Calculated properties

When the (11-20) surface of InAlPAs [R3m] (12.4 Å film) is calculated with DFT (PBE), the valence band maximum below the vacuum level is 5.11 eV.